Simulation summary

Formula & Symmetry & System & Functional & Remark & Result \\
\hline
Ti3Nb2MoSi2 & C2 & - & PET-MAD-S 1.6 (machine-learned potential) & - & polycrystalline shear wave velocity 3.419 km s⁻¹; θ_D from the mean sound velocity 454.9 K \\
Cs4KCuO2Se & P4/mmm, no. 123 & - & r2SCAN+D4 & - & theoretical largest energy gap near the Fermi level 1.089 eV; theoretical HOMO-LUMO gap 1.089 eV \\
Ag9Al2Sn & P4/mmm, no. 123 & neutral point defect Sn(Al), 24-atom cell, from the pure elements & PET-OMAD-S (machine-learned potential) & - & defect formation enthalpy ΔH_f 0.3 eV \\
ScZn2 & P63/mmc & - & GGA-PBEsol & - & atomic volume 16 Å^3/atom \\
Pb4Zn3SnSe4Te4 & C2/m, no. 12 & - & MACE-MPA-0 (machine-learned potential) & - & compression modulus 26 GPa \\
Sn4S7O & R3, no. 146 & - & r²SCAN & - & D_calc 5.015 g/cm3; average distance from each atom to its closest neighbor 2.440 Å; a-axis length 8.539 Å; c-axis lattice parameter 11.25 Å; mean nearest-neighbour (NN) distance of oxygen for a coordination number of 3 2.226 Å; mean nearest-neighbour (NN) distance of sulfur for a coordination number of 3 2.588 Å \\
NbW2MoS8 & P1, no. 1 & point defect Cr(W) (site 1 of 2), 1 in 6 & rVV10 & - & substitution energy 0.6 eV \\
MgCd2Cl6 & C2/m & sheet, 3 layers & r2SCAN+D4 & - & VBM depth below vacuum 8.3 eV \\
Ca2MgPd2 & Immm & (100) surface, 6.5 Å film & r²SCAN & - & average distance from each atom to its closest neighbor 2.752 Å; vertical distance between the film's topmost and bottommost nuclei 4.367 Å; shortest interatomic distance 2.566 Å \\
K2NiF4-type SRO214 & - & point defect Sc(Sr), 1 in 10 & GGA-PBEsol & - & average DOS within approximately ±0.4 eV of the Fermi level 0.485 states/eV per atom \\
CrMnCoSi & F-43m, no. 216 & neutral point defect Cr(Co), 32-atom cell & r²SCAN & doubtful: the run may have ended in a false, metastable or unconverged electronic or spin state & maximum local spin moment 3.436 μB \\
CrZn4 & I4/m & - & r²SCAN & - & atomic volume 14 Å^3/atom \\
Nb2Tl5S4Br9 & C2/m, no. 12 & point defect Cd(Tl) (6-fold site), 1 in 10 & optB88-vdW & doubtful: it includes the strain energy of another functional's geometry & substitution energy 1.4 eV \\
(10-10) TiMo2 surface & P-3m1, no. 164 & 7.6 Å film & HSE03 & doubtful: it includes the strain energy of another functional's geometry & surface formation energy 3.0 J/m2 \\
Ga7As5Sb2 & Imm2, no. 44 & neutral point defect V(As) (site 1 of 3), 28-atom cell, from the pure elements & LDA & doubtful: it includes the strain energy of another functional's geometry & defect formation enthalpy ΔH_f 3.1 eV \\
Cu2AlBSe4 & I-4, no. 82 & point defect Pb(B), 1 in 4 & HSE & doubtful: it includes the strain energy of another functional's geometry & substitution energy 1.1 eV \\